crystal  case  method  remark  d_1,2 (cation layers numbered from the higher-E_vac surface) [Å]  d_2,3 (cation layers numbered from the higher-E_vac surface) [Å]  d_3,4 (cation layers numbered from the higher-E_vac surface) [Å]  d_4,5 (cation layers numbered from the higher-E_vac surface) [Å]  d_5,6 (cation layers numbered from the higher-E_vac surface) [Å]  d_6,7 (cation layers numbered from the higher-E_vac surface) [Å]
free-standing (112) slab of tetragonal (P42/nmc) Hf0.5Zr0.5O2 with 8 cation layers  planes indexed in a 3.6 × 3.6 × 5.2 Å lattice, alternating hafnium and zirconium planes, 2 F replacing oxygen at each of 1 site(s) per 37 Å² per face  r²SCAN+rVV10  not checked against measurements; it may have no barrier to the lower form; only metastable  1.631  1.935  1.786  1.849  1.778  1.911